Simulation summary

compound	symmetry	case	method	surface energy [J/m²]
GaB2As3 (100)	No. 44	film thickness 5.4 Å	r²SCAN	1.0